Computed values

Task: estimate the r²SCAN result for Ti<sub>6</sub>AuIn (#200).
Answer: maximum local magnetic moment 0.46 μB, μ<sub>0M</sub> 0.00 T, magnitude of the spin polarization at the Fermi level 0.00 % and energy of the lowest non-ferromagnetic order relative to the ferromagnetic state -10 meV per magnetic atom